underdense amorphous InGaZnO4 of density 5.24 g/cm³, O atom (bonded to 2 In and 2 Zn at 1.92 to 2.17 Å), sample 6, generated by quenching, no defect introduced
functional: HSE06 on r2SCAN geometries
remark: such values missed their lab check; a learned potential made the glass
¹⁷O QCC (C_Q): 3.47 MHz